Simulation summary

Compound  System  Method  Remark  Result
the reaction Ir(MeCp)(chd)* → Ir(chd)* + (MeCp)* on Ir(111) precovered with 5.0 O per nm²  1.61 nm² cell, chd: 1,3-cyclohexadiene  harmonic transition-state theory on optB88-vdW//rev-vdW-DF2  the same calculation in rev-vdW-DF2 missed its lab check on clean surfaces' barriers; the barrier may be too high, as the path starts above the reactants' lowest state; DFT didn't follow the whole path; may be too fast, as any rise to the separated fragments isn't counted  log10 of the forward rate constant in s⁻¹ (200 °C) 5.7; log10 of the forward rate constant in s⁻¹ (300 °C) 7.1; log10 of the forward rate constant in s⁻¹ (400 °C) 8.0
dissociation of adsorbed PH₂ into adsorbed PH and adsorbed H on the Ru/Si-terminated (110) surface of CsCl-type RuSi  -  harmonic transition-state theory on r2SCAN+rVV10//rev-vdW-DF2  the same calculation in rev-vdW-DF2 missed its lab check on barriers  log10 of the forward rate constant in s⁻¹ (200 °C) 6.1; log10 of the forward rate constant in s⁻¹ (300 °C) 7.3; log10 of the forward rate constant in s⁻¹ (400 °C) 8.2; log10 of the backward rate constant in s⁻¹ (300 °C, per site at unit coverages) 8.6
B–F bond scission of BF* to B* + F* over Ru(0001)  -  harmonic transition-state theory on r2SCAN+rVV10//rev-vdW-DF2  the same calculation in rev-vdW-DF2 missed its lab check on barriers  log10 of the forward rate constant in s⁻¹ (200 °C) -8.0; log10 of the forward rate constant in s⁻¹ (300 °C) -4.4; log10 of the forward rate constant in s⁻¹ (400 °C) -1.8; log10 of the backward rate constant in s⁻¹ (300 °C, per site at unit coverages) 6.0
breakdown of CHC(O)CCHCHC already adsorbed on rhodium (211) into CCHCHCCO* and CH*  -  harmonic transition-state theory on optB88-vdW//rev-vdW-DF2  the same calculation in rev-vdW-DF2 missed its lab check on barriers  log10 of the forward rate constant in s⁻¹ (200 °C) 4.3; log10 of the forward rate constant in s⁻¹ (300 °C) 5.9; log10 of the forward rate constant in s⁻¹ (400 °C) 7.1; log10 of the backward rate constant in s⁻¹ (300 °C, per site at unit coverages) 3.2
reaction Co(acac)* → Co(CH3C(O)CHC(CH2)O)* + H* on Co(0001)  acac: acetylacetonate  harmonic transition-state theory on optB88-vdW//rev-vdW-DF2  the same calculation in rev-vdW-DF2 missed its lab check on barriers  log10 of the forward rate constant in s⁻¹ (200 °C) 9.0; log10 of the forward rate constant in s⁻¹ (300 °C) 9.7; log10 of the forward rate constant in s⁻¹ (400 °C) 10.2; log10 of the backward rate constant in s⁻¹ (300 °C, per site at unit coverages) 7.0
reaction CH* → C* + H* on Al/Sc-terminated Al3Sc(111) precovered with 13.8 Al per nm²  supercell area of 1.16 nm²  harmonic transition-state theory on optB88-vdW//rev-vdW-DF2  the same calculation in rev-vdW-DF2 missed its lab check on clean surfaces' barriers  log10 of the forward rate constant in s⁻¹ (200 °C) -1.6; log10 of the forward rate constant in s⁻¹ (300 °C) 1.1; log10 of the forward rate constant in s⁻¹ (400 °C) 2.9; log10 of the backward rate constant in s⁻¹ (300 °C, per site at unit coverages) 5.9
the reaction Si(CH3)2(OH)* → Si(CH3)2* + OH* on Mo(110)  -  harmonic transition-state theory on RPBE//rev-vdW-DF2  -  log10 of the forward rate constant in s⁻¹ (200 °C) 7.7; log10 of the forward rate constant in s⁻¹ (300 °C) 8.7; log10 of the forward rate constant in s⁻¹ (400 °C) 9.4; log10 of the backward rate constant in s⁻¹ (300 °C, per site at unit coverages) 7.3
the reaction Ni(CH3NC(CH3)NCH2)(Me-amd)* → Ni(Me-amd)* + CH3NC(CH3)NCH2* on Ni/Si-terminated NiSi(111)  Me-amd: N,N'-dimethylacetamidinate  harmonic transition-state theory on optB88-vdW//rev-vdW-DF2  the same calculation in rev-vdW-DF2 missed its lab check on barriers; the barrier may be far too high, as the path may not begin at the reactant's lowest pose  log10 of the forward rate constant in s⁻¹ (200 °C) 3.6; log10 of the forward rate constant in s⁻¹ (300 °C) 5.4; log10 of the forward rate constant in s⁻¹ (400 °C) 6.7; log10 of the backward rate constant in s⁻¹ (300 °C, per site at unit coverages) 3.0
the reaction CH2CCH* → CH2* + CHC* on Si-terminated IrSi(011) (axes b < a < c)  -  harmonic transition-state theory on r2SCAN+rVV10//rev-vdW-DF2  the same calculation in rev-vdW-DF2 missed its lab check on barriers  log10 of the forward rate constant in s⁻¹ (200 °C) -3.9; log10 of the forward rate constant in s⁻¹ (300 °C) -0.8; log10 of the forward rate constant in s⁻¹ (400 °C) 1.3; log10 of the backward rate constant in s⁻¹ (300 °C, per site at unit coverages) 1.9
elementary step Ti(NH)Cl* + H* → Ti(NH)* + HCl* on N/Ti-terminated TiN(100)  -  harmonic transition-state theory on rev-vdW-DF2  this method missed its lab check on barriers; the saddle is only one stage's, and another may be higher; freeing the products takes more than this barrier; a lower minimum lies just before the saddle; DFT didn't follow the whole path; a reactant or product has no intact minimum  log10 of the forward rate constant in s⁻¹ (200 °C, per site at unit coverages) -10.4; log10 of the forward rate constant in s⁻¹ (300 °C, per site at unit coverages) -6.1; log10 of the forward rate constant in s⁻¹ (400 °C, per site at unit coverages) -3.1
reaction SiCl4* → SiCl3* + Cl* on Si-terminated PtSi(011) (axes b < a < c) precovered with 15.8 Si per nm²  supercell area of 1.58 nm²  harmonic transition-state theory on rev-vdW-DF2  this method missed its lab check on clean surfaces' barriers; the search may have missed a lower arrangement of the layer; may be too fast, as any rise to the separated fragments isn't counted  log10 of the forward rate constant in s⁻¹ (200 °C) 6.3; log10 of the forward rate constant in s⁻¹ (300 °C) 7.3; log10 of the forward rate constant in s⁻¹ (400 °C) 8.1; log10 of the reaction probability per collision from the gas (300 °C) -4.9
dissociation of adsorbed SiH₂Cl₂ into adsorbed SiHCl₂ and H on W(110)  -  harmonic transition-state theory on rev-vdW-DF2  this method missed its lab check on barriers; it probably has a faster way to split  log10 of the forward rate constant in s⁻¹ (200 °C) 12.9; log10 of the forward rate constant in s⁻¹ (300 °C) 13.0; log10 of the forward rate constant in s⁻¹ (400 °C) 13.0; log10 of the backward rate constant in s⁻¹ (300 °C, per site at unit coverages) 10.7; log10 of the reaction probability per collision from the gas (300 °C) 0.0
surface reaction SiH_ad → H_ad + Si_ad on the Ni termination of δ-Ni₂Si(100) (unit cell with b < a < c)  -  harmonic transition-state theory on optB88-vdW//rev-vdW-DF2  the same calculation in rev-vdW-DF2 missed its lab check on barriers  log10 of the forward rate constant in s⁻¹ (200 °C) 10.7; log10 of the forward rate constant in s⁻¹ (300 °C) 11.1; log10 of the forward rate constant in s⁻¹ (400 °C) 11.5
reaction AlCpI* → Al(Cp)* + I* on Al-terminated θ-CuAl2(001)  -  harmonic transition-state theory on RPBE//rev-vdW-DF2  the saddle has no imaginary mode on a rigid slab  log10 of the forward rate constant in s⁻¹ (200 °C) 4.2; log10 of the forward rate constant in s⁻¹ (300 °C) 5.3; log10 of the forward rate constant in s⁻¹ (400 °C) 6.1; log10 of the backward rate constant in s⁻¹ (300 °C, per site at unit coverages) 5.2
ligand dissociation step *Al(N(CH₃)₂)3 → *Al(N(CH₃)₂)2 + *N(CH₃)₂ over the Al–Ni-terminated NiAl (110) facet  -  harmonic transition-state theory on RPBE//rev-vdW-DF2  -  log10 of the forward rate constant in s⁻¹ (200 °C) 6.6; log10 of the forward rate constant in s⁻¹ (300 °C) 7.7; log10 of the forward rate constant in s⁻¹ (400 °C) 8.6; log10 of the backward rate constant in s⁻¹ (300 °C, per site at unit coverages) 11.0; log10 of the reaction probability per collision from the gas (300 °C) -5.6
reaction CCC* → C2* + C* on Si-terminated TiSi(210) (axes b < c < a)  -  harmonic transition-state theory on optB88-vdW//rev-vdW-DF2  the same calculation in rev-vdW-DF2 missed its lab check on barriers; the surface itself rearranges  log10 of the forward rate constant in s⁻¹ (200 °C) -8.1; log10 of the forward rate constant in s⁻¹ (300 °C) -4.4; log10 of the forward rate constant in s⁻¹ (400 °C) -1.8; log10 of the backward rate constant in s⁻¹ (300 °C, per site at unit coverages) 1.9
loss of one I atom from adsorbed SiH₂I₂ to the surface, forming SiH₂I* and I*, on Si-terminated Mo₃Si(110)  -  harmonic transition-state theory on rev-vdW-DF2  this method missed its lab check on barriers; it probably has a faster way to split  log10 of the forward rate constant in s⁻¹ (200 °C) 11.1; log10 of the forward rate constant in s⁻¹ (300 °C) 11.3; log10 of the forward rate constant in s⁻¹ (400 °C) 11.5; log10 of the backward rate constant in s⁻¹ (300 °C, per site at unit coverages) 8.7; log10 of the reaction probability per collision from the gas (300 °C) 0.0
the reaction TiCp2* → Ti(cyclo[CCHCHCHCH])(Cp)* + H* on Si-terminated C54-TiSi2(111)  -  harmonic transition-state theory on RPBE//rev-vdW-DF2  -  log10 of the forward rate constant in s⁻¹ (200 °C) 2.3; log10 of the forward rate constant in s⁻¹ (300 °C) 4.0; log10 of the forward rate constant in s⁻¹ (400 °C) 5.1; log10 of the backward rate constant in s⁻¹ (300 °C, per site at unit coverages) 4.4
the reaction OSiO* → SiO* + O* on Al-terminated γ-TiAl(110)  -  harmonic transition-state theory on rev-vdW-DF2  this method missed its lab check on barriers  log10 of the forward rate constant in s⁻¹ (200 °C) 9.4; log10 of the forward rate constant in s⁻¹ (300 °C) 10.0; log10 of the forward rate constant in s⁻¹ (400 °C) 10.4; log10 of the backward rate constant in s⁻¹ (300 °C, per site at unit coverages) 6.1
splitting of CHOH* into CH* and OH* on the NbSi₂(10-12) surface with silicon as the outermost layer  -  harmonic transition-state theory on r2SCAN+rVV10//rev-vdW-DF2  the same calculation in rev-vdW-DF2 missed its lab check on barriers; the surface itself rearranges  log10 of the forward rate constant in s⁻¹ (200 °C) 6.8; log10 of the forward rate constant in s⁻¹ (300 °C) 8.0; log10 of the forward rate constant in s⁻¹ (400 °C) 8.8
reaction cyclo[CH2CH2CH2CHCHCH]* → chd* + H* on Al-terminated RuAl(100)  chd: 1,3-cyclohexadiene  harmonic transition-state theory on rev-vdW-DF2  this method missed its lab check on barriers  log10 of the forward rate constant in s⁻¹ (200 °C) 1.6; log10 of the forward rate constant in s⁻¹ (300 °C) 3.6; log10 of the forward rate constant in s⁻¹ (400 °C) 4.9; log10 of the backward rate constant in s⁻¹ (300 °C, per site at unit coverages) 3.9
detachment of CH₂CHCH₂ from surface-bound Al(CH₂CHCH₂), with both CH₂CHCH₂ and Al staying adsorbed, on Al/Rh-terminated RhAl(110)  -  harmonic transition-state theory on optB88-vdW//rev-vdW-DF2  the same calculation in rev-vdW-DF2 missed its lab check on barriers  log10 of the forward rate constant in s⁻¹ (200 °C) 3.9; log10 of the forward rate constant in s⁻¹ (300 °C) 5.1; log10 of the forward rate constant in s⁻¹ (400 °C) 6.0; log10 of the backward rate constant in s⁻¹ (300 °C, per site at unit coverages) 7.0
loss of one Cl atom from adsorbed Al(C₂H₅)₃Cl to the surface, forming Al(C₂H₅)₃* and Cl*, on Al-terminated Al₃Ti(110)  -  harmonic transition-state theory on r2SCAN+rVV10//rev-vdW-DF2  the same calculation in rev-vdW-DF2 missed its lab check on barriers; only an estimate, as no saddle converged; a reactant or product has no intact minimum; further bonds break past the saddle  log10 of the forward rate constant in s⁻¹ (200 °C) 8.1; log10 of the forward rate constant in s⁻¹ (300 °C) 9.1; log10 of the forward rate constant in s⁻¹ (400 °C) 9.7
CHCHCHCHCC* → CCHCHCHCC* + H* on the Mo/N-terminated β-Mo₂N(001) surface  -  harmonic transition-state theory on r2SCAN+rVV10//rev-vdW-DF2  the same calculation in rev-vdW-DF2 missed its lab check on barriers  log10 of the forward rate constant in s⁻¹ (200 °C) 7.4; log10 of the forward rate constant in s⁻¹ (300 °C) 8.5; log10 of the forward rate constant in s⁻¹ (400 °C) 9.3; log10 of the backward rate constant in s⁻¹ (300 °C, per site at unit coverages) 5.8